Computed values

| Formula | Space group | System | Functional | D(E) averaged from about 0.4 eV below to about 0.4 eV above EF [states/eV per atom] | Maximum local spin moment [Bohr magnetons] |
|---|---|---|---|---|---|
| CoAuAgIn | I-4m2 | pressurized to 6 GPa | SCAN | 0.333 | 1.883 |